Simulation summary

With hybrid DFT (HSE06), we obtain for triclinic Ag₄W₅O₁₇ (P-1) a magnetic moment of 0.00 μ_B/atom. Calculations on LiGaW2O8 (P2/c) (element: O, site: O3) with the Bethe-Salpeter equation for an X-ray absorption spectrum (on r2SCAN's bands) yield a BSE-calculated cross-section σ at the first peak of the oxygen K-edge NEXAFS spectrum of 1.24 Mb. With DFT (r2SCAN), we obtain for the (31-1) surface of V5C2 (C2/c) a surface formation energy of 3.10 J m-2. Calculations on chalcopyrite AgGaSe2 (I-42d) with G₀W₀@r2SCAN (with r2SCAN's spin-orbit coupling added) yield a calculated smallest direct gap from G0W0 with spin-orbit coupling of 1.46 eV and a calculated ΔE_g (direct minus fundamental, SOC-corrected G0W0) of 0.00 eV. With an optimally tuned hybrid (PBE-based), we obtain for alpha-Si₃N₄ (P31c) a min. direct gap minus E_g (optimally tuned hybrid DFT) of 0.07 eV, a tuned short-range Hartree–Fock exchange fraction of 29.4 % and a ⟨r²⟩ − ⟨r⟩² of the Wannier function used for tuning of 1.23 Å². Calculations on the (011) surface of RbSr2BiO5 (Immm) (another cut) with DFT (r2SCAN) (remark: may be polar) yield a surface formation energy of 0.96 J m-2. Calculations on rhombohedral CsTe₂O₆ (R-3m) with DFT (r2SCAN) yield an a-axis lattice thermal conductivity at room temperature (r2SCAN, phonon BTE) of 2.60 W/(m·K), a κ_ph(300 K) parallel to b from the Peierls–Boltzmann equation at the r²SCAN level of 2.60 W/(m·K), a c-axis phonon thermal conductivity κ_ph at room temperature (Boltzmann transport equation, r²SCAN meta-GGA) of 2.43 W/(m·K), a phonon mean-free-path at a normalised accumulated thermal conductivity of 0.5 at room temperature (Peierls–Boltzmann equation, r²SCAN) of 11.5 nm, a r2SCAN-BTE orientationally averaged lattice thermal conductivity at room temperature in the isotopically pure limit of 2.56 W/(m·K) and a proportion of heat-carrying phonon scattering due to four-phonon interactions in an r2SCAN BTE calculation at room temperature of 13.9 %. Calculations on rhombohedral Sr₄Se₃ (R-3m) with r2SCAN+rVV10 yield a magnetic moment of 0.00 μ_B/atom. Calculations on orthorhombic Sr₄Mn₃O₁₀ (Cmce) with r2SCAN+U yield a modulus of rigidity of 61 GPa and an E-modulus of 156 GPa. With r2SCAN+rVV10, we obtain for rhombohedral Sb₄Te₃ (R-3m) a formation energy of -0.09 eV/atom. Calculations on orthorhombic ScRu₃Al₂ (Cmmm) with DFT-PBEsol yield a magnetic moment of 0.00 μ_B/atom. With hybrid DFT (HSE06), we obtain for trigonal Mg₄Mo₂O₉ (P-3c1) a calculated smallest direct band-gap energy E_g,dir of 1.52 eV, a calculated energy gap including spin-orbit interaction of 1.46 eV and a ρ of 4.61 g/cc.